Simulation summary

formula & symmetry & method & result \\
\hline
Sc3Pd3GeAs2 & P-62m & DFT-r2SCAN & crystallographic density D$_{x}$ 7.32 g/cm³; energy above the convex hull of competing phases 12 meV/atom; E$_{coh}$ per atom 4.93 eV/atom; total DOS at the Fermi energy 0.41 per eV per atom \\
tetragonal NiO$_{6}$Pa$_{2}$ & P4$_{2}$/mnm & r2SCAN+U & crystallographic density D$_{x}$ 8.12 g/cm³ \\